crystal, space group, theory, heat of formation [eV/atom]
LiMo2N3, P63/mmc, DFT (r2SCAN), -0.76